First-principles data

formula & space group & system & theory & result \\
\hline
InBP$_{2}$ (11$\bar{2}$0) & P3m1 & 7.2 Å thick layer & r2SCAN+SOC & electron affinity (EA) 4.09 eV \\
PbSr$_{4}$S$_{5}$ (100) & I4/mmm & 6.3 Å thick layer & GAM & γ$_{surf}$ 0.83 J/m² \\